Simulation summary

Crystal & Space group & System & Theory & Remark & Result \\
\hline
(100) surface of body-centered cubic tungsten with 8.1 hydrogen atoms per square nanometer randomly deposited and then annealed & - & mean of 2 samples, 161 Å² surface cell & r²SCAN & not checked against measurements; the bare face reconstructs in this cell & fraction of reflected electrons that keep their in-plane wavevector 0.59; fraction of electrons reflected into another band 0.40 \\
formation of surface-bound Al(acac) and one I adatom from Al(acac)I adsorbed on the Al/Ni-terminated (110) facet of NiAl & - & acac: acetylacetonate & optB88-vdW//rev-vdW-DF2 & the same calculation in rev-vdW-DF2 missed its lab check; the saddle has no imaginary mode on a rigid slab; an earlier saddle may be higher & activation barrier from the adsorbed reactant 0.30 eV \\
hydroxylated (0001) slab of hexagonal La2O3 (OH coverage: 10.0 nm⁻²) & - & surface O atom (bonded to H and 2 La, and to Hf of the adsorbate; 0.1 Å above the adsorbate-free surface's top heavy atom) beside the adsorbed product of the step O-H* + Hf(NMe2)4 → O-Hf(NMe2)3* + HNMe2, coverage 0.83 per nm² & r2SCAN on r2SCAN+rVV10 geometries & one of several forms of this termination; the surface is metastable, as it has a lower form; the product may have lower forms; a little less sure, as it converged slowly & Bader charge of O (with the core hole, counting its charge) -1.03 e \\
amorphous indium-gallium oxide (1:2 In:Ga) & - & O atom (bonded to 3 Ga at 1.79 to 2.00 Å), defect-free, quenched sample 2 & HSE06 on r2SCAN geometries & such values missed their lab check; a learned potential made the glass & quadrupole coupling C_Q of ¹⁷O 4.50 MHz \\
Si(001) 2×1 surface, H-terminated away from the reaction site, with one C atom immediately beneath the site & - & reaction SiH2Cl2(g) → SiH2Cl* + Cl* (dissociative adsorption) at the two atoms of one dimer (bare Si and bare Si), 2.36 nm² cell & r2SCAN+rVV10 & - & length of the new Si-Si bond in the product 2.33 Å; length of the new Cl-Si bond in the product 2.09 Å \\
cubic BAs & F-43m & magnesium replacing boron, charge -1, no free-carrier scattering, 1e20 defects/cm³ & HSE06 (partly with r2SCAN force constants) + T-matrix and Boltzmann transport & the same calculation in r2SCAN missed its lab check on dopants that give free carriers & lattice thermal conductivity at 300 K (free paths limited by boundaries to 20 nm) 17.3 W/(m K); lattice thermal conductivity at 300 K (free paths limited by boundaries to 100 nm) 41.6 W/(m K); lattice thermal conductivity at 300 K (free paths limited by boundaries to 1000 nm) 75.1 W/(m K) \\
8-formula-unit CaTiO3 perovskite supercell with 6 Hf substituted for Ti & - & one quasi-random cell, stress-free, space group P1, pseudocubic axes a ≤ b ≤ c & GGA-PBEsol & not checked against measurements; includes local shifts around the defects & mean polar displacement of Ti along a 0.014 Å; mean polar displacement of Ti along b 0.000 Å; mean polar displacement of Ti along c 0.134 Å \\
polar orthorhombic (Pca21) ZrO2 with Be on 3.12% of the cation sites and compensating vacancies on 1.56% of the O sites & - & (111) film at +2% biaxial strain, one quasi-random Zr31BeO63 cell, single domain, axis 1 the long one and 3 along the polarization as counted from fluorite & GGA-PBEsol & not checked against measurements & elastic constant C44 67 GPa; elastic constant C55 43 GPa; elastic constant C66 78 GPa \\
hydrogenated amorphous silicon carbonitride (SiCN:H) with 39% H (modelled as Si36N22C28H54) & - & reaction Si-C + HF → Si-F + H-C of one molecule with one Si-C bond, at one 1.91 Å bond picked as typical, with the attacked Si bonded to 1 N and 3 C, and the leaving C to 4 Si at angles of 99°, 102° and 108° to the bond & rev-vdW-DF2 on r2SCAN+rVV10 geometries & barely checked against measurements; the glass is a bond-switching model; probably about 0.2 eV too low, to judge by coupled cluster on molecules & transition-state energy (relative to the free gas and the empty glass) 1.56 eV; activation barrier (from the molecule's lowest state beside the bond) 1.92 eV \\
P21/c HfO2 co-doped with 12.5% Al and 6.25% Si on the cation sublattice, charge-compensated by vacancies on 3.12% of O sites & - & stress-free, one quasi-random Hf26Al4Si2O62 cell & GGA-PBEsol & not checked against measurements & mean optical permittivity 4.61 \\
CO2_ads on ruthenium (10-15) & - & - & RPBE//rev-vdW-DF2 & the same calculation in rev-vdW-DF2 missed its lab check & adsorption energy (negative if bound) -0.19 eV; formation energy (against H2O(g), CH4(g) and H2(g)) 1.83 eV \\
a-In–Ga–Zn–O with cation ratio In:Ga:Zn = 2:1:2 & - & O atom (bonded to 1 In, 1 Ga and 1 Zn; 1.65 Å from the defect) at interstitial H (charge -1; as a hydroxyl; nearest metals Ga at 2.4 Å, Zn at 2.4 Å, Zn at 2.6 Å, Zn at 2.7 Å and Zn at 2.9 Å) & r²SCAN & such values missed their lab check; a learned potential made the glass; metals trap two of the electrons, and in HSE06 such forms are almost never as stable as charge +1; includes a lasting rearrangement of the glass & quadrupole coupling C_Q of ¹⁷O 4.44 MHz; field-gradient asymmetry η 0.28 \\
methylated amorphous SiO2 with 2.8 Si-CH3/nm² and 1.4 OH/nm² (model of SiOCH) & - & inhibitor layer of hexafluoroacetylacetone (enol) (bound by Hhfac + OH* → C5HO2F6* + H2O), 1.45 nm² cell & HSE06-D3(BJ)//r2SCAN+rVV10 & r2SCAN+rVV10 missed its lab check on layers' densities and losses; another form might fill its gaps; one patch of a glass that a learned potential made; the slab may have a lower form; this layer may not form & saturation coverage (until sites run out or further molecules gain over 0.6 eV less than the first) 0.7 molecules per nm² \\
RhAl & Pm-3m & V substituting for Rh at the (110) antiphase boundary, with a shift of 1/2[1-11], after sliding sideways from the ideal structure & RPBE on r2SCAN geometries & not checked against measurements & segregation energy (on the site nearest the fault plane, negative if bound) 0.001 eV \\
bare amorphous InGaZnO4 & - & surface Ga atom (bonded to 4 O, and to F of the adsorbate; 2.2 Å below the adsorbate-free surface's top heavy atom) beside intact adsorbed SiF4, coverage 0.86 per nm² & PBEsol ΔSCF on r2SCAN+rVV10 geometries & its lab check passed, but had no case like this; one small patch, and a learned potential made the glass & core-level Ga 2p3/2 binding-energy shift (relative to the substrate's own line) 0.78 eV \\
baddeleyite-type (P21/c) HfO2 with Y substituting 6.25% of the cations, dopant-compensating vacancies on 1.56% of the O sites and additional uncompensated vacancies on 1.56% of the O sites & - & stress-free, one quasi-random Hf30Y2O62 cell & r2SCAN+rVV10 & not checked against measurements & Hill bulk modulus 181 GPa; Hill shear modulus 97 GPa \\
ordered Hf0.5Zr0.5O2 & Pc & native oxygen interstitial, polar orthorhombic phase, Hf and Zr in alternate (001) planes, charge -2, atom: Hf with 8 O at 2.06 to 2.32 Å, 2.1 Å from the defect & PBEsol ΔSCF on r2SCAN geometries & such values missed their lab check, which had only other elements; the frozen core may make Hf's shifts 10 to 20% too large & core-level Hf 4f binding-energy shift (relative to the perfect crystal) -0.52 eV \\
CHCH2CCCHCHC_ads on iridium (211) & - & - & rev-vdW-DF2 & - & net Bader charge on the adsorbate -0.84 e; work function change on adsorption (one adsorbate per 1.09 nm²) -0.86 eV; highest harmonic wavenumber of the adsorbate 3053 cm-1 \\
3-layer stack of GaS in AbbA BaaB AbbA stacking & - & sites lettered from the bottom, anions in capitals & r2SCAN+rVV10 & - & spacing between the facing atomic planes of layers 1 and 2 (from the bottom) 3.205 Å; spacing between the facing atomic planes of layers 2 and 3 (from the bottom) 3.205 Å \\
clean α-Al2O3(0001) surface & - & C atom (bonded to 3 H and Si; C-Si 1.85 Å) of intact adsorbed SiMe2(NMe2)2, coverage 0.73 per nm² & r2SCAN on r2SCAN+rVV10 geometries & at best metastable, as a reacted form is lower & Bader charge of C (ground state) -0.80 e; Bader charge of C (with the core hole, counting its charge) -1.46 e; adsorbate's gain of Bader electrons with the core hole (which overstates the charge transfer) 0.09 \\
Au & Fm-3m & Hf on Au's site at the intrinsic stacking fault on (111), relative to its site in the bulk & RPBE on rescaled r2SCAN geometries (VASP) & not checked against measurements & site energy (1.2 Å from the fault's middle, in hexagonal stacking) 0.028 eV; site energy (3.6 Å from the fault's middle, in cubic stacking) -0.001 eV \\
CrB-type ZrAl & Cmcm & (011) top surface, current in that plane and perpendicular to [100], single crystal with fully diffuse surfaces & r2SCAN + a Boltzmann size-effect model & not checked against measurements; its bulk resistivity comes from a calculation that missed its lab check & square-wire resistivity at 295 K (5 nm wide) 98.1 μΩ cm; square-wire resistivity at 295 K (10 nm wide) 72.5 μΩ cm; square-wire resistivity at 295 K (20 nm wide) 60.0 μΩ cm \\
non-polar orthorhombic (Pbcn) HfO2 with Mo on 12.5% of the cation sites and compensating vacancies on 6.25% of the cation sites & - & stress-free, one quasi-random Hf26Mo4O64 cell & HSE06 on r2SCAN+rVV10 geometries & not checked against measurements & calculated band gap (counting any defect levels) 3.7 eV \\
aqueous conversion of [La(H2PO4)(H2O)8]²⁺ (tricapped trigonal prismatic, singlet, ligand bound by 1 phosphoryl O, protonated at phosphoryl O ×2) to [La(H2PO4)(H2O)8]²⁺ (tricapped trigonal prismatic, singlet, ligand bound by 1 phosphoryl OH, protonated at coordinated phosphoryl O and phosphoryl O) & - & ligand, in any protonation state: phosphate & ωB97M-V/SMD//B3LYP-D4 with no outer waters & not checked against measurements & standard Gibbs energy change at 25 °C 15.1 kJ/mol \\